Calculated properties

gas-phase ligand exchange Cu(P(CH3)3)Cp + AlCl3 → Cu(P(CH3)3)Cl + AlCpCl2
functional: r2SCAN-D4//ωB97X-D3(BJ)
remark: not checked against measurements
Δ_rH(298 K): 9.3 kJ/mol

gaseous WO2(NH2), name: amidodioxotungsten
functional: G0W0@ωB97X-D3(BJ)//ωB97X-D3(BJ)
remark: not checked against measurements
ionisation energy of occupied level 7, counted from the highest, degenerate levels grouped: 13.5 eV
ionisation energy of occupied level 8, counted from the highest, degenerate levels grouped: 13.9 eV
ionisation energy of occupied level 9, counted from the highest, degenerate levels grouped: 15.8 eV
ionisation energy of occupied level 10, counted from the highest, degenerate levels grouped: 18.0 eV
ionisation energy of occupied level 11, counted from the highest, degenerate levels grouped: 27.5 eV
ionisation energy of occupied level 12, counted from the highest, degenerate levels grouped: 27.6 eV

a free-standing (001) film of 6 cation layers cut from polar orthorhombic (Pca21) Hf0.5Zr0.5O2, polar axis c, Hf and Zr in alternate planes, 1×2 cell, with 2 × (OH⁻ added on the positive face and H⁺ added on the negative face), doped with 1 Mg for Hf and 1 O vacancy per 53 Å² cell, dopants in the middle layers
functional: r2SCAN+rVV10
remark: not checked against measurements; the doped film is only metastable
mean Δ bond vector, doped vs undoped, cation layer 1 from the positive end of the polarization: 0.50 Å
mean Δ bond vector, doped vs undoped, cation layer 2 from the positive end of the polarization: 0.45 Å
mean Δ bond vector, doped vs undoped, cation layer 3 from the positive end of the polarization: 0.26 Å
mean Δ bond vector, doped vs undoped, cation layer 4 from the positive end of the polarization: 0.07 Å
mean Δ bond vector, doped vs undoped, cation layer 5 from the positive end of the polarization: 0.03 Å
mean Δ bond vector, doped vs undoped, cation layer 6 from the positive end of the polarization: 0.02 Å

2H-WS2 [P63/mmc], vacancy–N complex (Va(S)–N(S)), 2H polytype, at the measured lattice, charge -1, C1 symmetry, atom: the defect's N, with 3 W as neighbours
functional: r2SCAN
Einstein frequency along the stiffest axis (all other atoms fixed): 604 cm^-1
second-highest vibrational wavenumber from the single-atom partial Hessian (all other atoms frozen): 594 cm^-1
lowest principal Einstein frequency of the atom with the rest of the lattice held fixed: 538 cm^-1

ferroelectric LiNbO3 [R3c], Mo interstitial (Mo(i))
functional: r2SCAN
remark: the guest may have taken a host atom's site
QTAIM charge of the Mo atom with the defect in the +2 charge state: 1.86 e

(001) SnF4 surface, ligand transfer F* + SiCl3(CH3) → Cl* + SiFCl2(CH3), which hands Cl to a top Sn atom (originally bonded to 6 F), cell area 1.65 nm²
functional: r2SCAN+rVV10
Bader charge on the reacting Sn atom in the transition state: 2.76 e
Bader charge on the reacting F atom in the transition state: -0.81 e
Bader charge on the reacting Si atom in the transition state: 2.97 e
Bader charge on the reacting Cl atom in the transition state: -0.56 e

2H-WSe2 [P63/mmc], P on Se's site next to Re on W's site, 2H polytype, at the measured lattice, charge 0, Cs symmetry, local vibrational mode: the highest of 3
functional: r2SCAN
mode frequency (harmonic): 387 cm^-1

VN [P-6m2], interstitial Ni
functional: r2SCAN
partial charge on nickel from Bader analysis: -0.06 e
local magnetic moment on Ni: 0.13 μB
relaxation volume: 14.7 Å³
minimum Ni-N distance: 1.76 Å
minimum Ni-V distance: 2.20 Å

individual In atom on the (211) surface of W
functional: RPBE
remark: the same calculation in r2SCAN+rVV10 missed its lab check on barriers
adatom migration barrier for hopping in the most favourable direction: 0.196 eV
ΔE_hop, second easiest direction: 0.927 eV

HfZrO4 [Cmmm], interstitial Pd
functional: DD-RSH-CAM
distance between Pd and its nearest neighbor O in the +4 charge state: 1.94 Å
distance between Pd and its nearest neighbor O in the +3 charge state: 1.94 Å
distance between Pd and its nearest neighbor O in the +2 charge state: 1.95 Å
distance between Pd and its nearest neighbor O in the +1 charge state: 2.05 Å
distance between Pd and its nearest neighbor O in the 0 charge state: 2.19 Å
distance between Pd and its nearest neighbor O in the -2 charge state: 2.22 Å

protonolysis reaction SiH2(OCH3)2(g) + H2(g) → SiH3OCH3(g) + CH3OH(g)
functional: ωB97X-D3(BJ)
length of the first reactant's silicon–oxygen bond undergoing reaction: 1.64 Å
Mayer bond order in reactant 1 of the Si–O bond involved in the reaction: 1.16
q_Hirshfeld(Si) in the first reactant: 0.44 e
d(H–H) of the reacting bond in the second reactant: 0.76 Å
H-H Mayer bond order (reacting bond, second reactant): 1.00

beta-Ga2O3, S atom occupying an O lattice site (S(O)), O site of threefold coordination bonded to two octahedrally coordinated Ga, +2 charge state, S displaced off the lattice site
functional: r2SCAN
distance of the sulfur atom from its nominal lattice position: 0.68 Å

cubic Y2O3 [Ia-3], Al on Y's site next to Al on Y's site, charge +1, spin 1/2, on the Y site with 6 O at a mean 2.28 Å and the Y site with 6 O at a mean 2.28 Å, about C1 symmetry, nucleus: Y with 6 O at 2.22 to 2.38 Å, 4.68 Å from the atom with the most spin
functional: r2SCAN on HSE06 geometries
remark: a lower, rearranged state exists
N↑ − N↓ in the atom's Voronoi cell: 0.004 electrons

hexagonal Mo1 P1 [P-6m2], dissolved Zn, Δμ_i ≤ 0 and vacancy E_f ≥ 0 as the only bounds on the rich limits, no limits from other compounds
functional: PBEsol on r2SCAN geometries
remark: not checked against measurements
activation energy for interstitial diffusion at equilibrium under Mo-rich conditions, referenced to the most stable site: 5.38 eV
activation energy for interstitial diffusion at equilibrium under P-rich conditions, referenced to the most stable site: 4.69 eV

F-43m AlSb host with germanium incorporated at 3.12% of the antimony lattice positions (5.4×10²⁰ cm⁻³), regular array of uncharged dopant atoms, r2SCAN+rVV10-optimized cell of the undoped host, spin-orbit effects omitted
functional: LAK on r2SCAN geometries
remark: the same calculation in HSE06 missed its lab check
computed bandgap shift upon doping, measured between the host-like band edges: -0.030 eV

bare CoSi2(111), ending in a Si-Co-Si trilayer, ordered monolayer of the amine C12H27N (R-NH2 → RNH2*, R = dodecyl), 5.47 molecules per nm², 2 per cell
functional: BEEF-vdW on rev-vdW-DF2 geometries
remark: not checked against measurements; not every molecule is bonded to the surface
reaction energy per molecule relative to the uncoated surface and gas-phase molecules (negative = favorable): 0.04 eV